formula; space group; system; method; remark; result
Mo4 Nb1; I4/m; -; PBEsol; -; cell volume per atom 15.7 Å^3/atom
Cd3 S1 Se5 Zn3; P1; neutral interstitial sulfur (S_{i}), 24 atoms per supercell, pure elements as reference; WC; doubtful: it includes the strain energy of another functional's geometry; formation energy E_f 1.37 eV
Pt2 Sc1 Zn1; I4/mmm; neutral antisite zinc on the scandium sublattice (Zn_{Sc}), 32 atoms per supercell, pure elements as reference; MACE-MPA-0 (machine-learned potential); -; formation energy E_f 1.77 eV
Pt3 Se8 Sn1; P2/m; neutral platinum-site vacancy (V_{Pt}) (site 2 of 3), 24 atoms per supercell, pure elements as reference; rev-vdW-DF2; doubtful: it includes the strain energy of another functional's geometry; formation energy E_f 3.15 eV
cristobalite-type GeO2 (101) surface; P41212; 8.2 Å thin film; LDA; -; surface energy per unit area 0.67 J/m2
N3 Sc2 Y1 (100) surface; Cmcm; 11.4 Å thin film; HSE06; -; surface energy per unit area 1.61 J/m2
Li2BaSiSTe3; Cm; -; PBEsol; -; "ρ 4.371 g/cm3; mean NN distance 2.519 Å; lattice parameter along the a axis 8.610 Å; lattice parameter b 10.44 Å; cell length c 6.518 Å; angle β between the conventional lattice vectors a and c 129.6 degrees"
Y2HfRh2; P4/mbm; (100) surface, 13.9 Å film; v2-sregTM; -; density of electronic states g(E) within roughly 0.2 eV on either side of the Fermi level 0.998 states/eV per atom
NaInSi2O6; C2/c; (001) surface, 10.3 Å film; HSE06; -; EA 3.82 eV
Cd1 Cu2 S4 Si1; Pmn21; rhodium substitutional on copper (Rh_{Cu}), sublattice concentration 1/8; r²SCAN+rVV10; -; "total magnetic moment per cell 2 μ_B; largest atomic spin magnetic moment 1.225 μ_B"
Hg5 S2 Se2 Te1 (100) surface; I-4m2; 4.3 Å thin film; PET-MAD-S 1.6 (machine-learned potential); -; surface energy per unit area 0.17 J/m2
Al2B4PAs5; Cm; Si substituting for As (site 3 of 5), 1 in 15; PBEsol; -; ΔE_sub 0.30 eV
Au4 Pd1 U1; F-43m; -; PBEsol; -; cell volume per atom 18.4 Å^3/atom
Ga1 In3 P2 Sb2; P1; silicon substitutional on gallium (Si_{Ga}), sublattice concentration 1/4; LDA; doubtful: it includes the strain energy of another functional's geometry; ΔE_sub 1.06 eV
Al2 Mg2 S2 Se3; P-3m1; ultrathin sheet, layer count 2; r²SCAN+rVV10; -; ionisation energy 5.05 eV
Fe13Ge3; Pm-3m; -; OFR2; -; "density of electronic states g(E) within roughly 0.4 eV on either side of the Fermi level 0.822 states/eV per atom; spin polarization ratio near the Fermi energy -33.26 %; largest atomic spin magnetic moment 2.608 μ_B"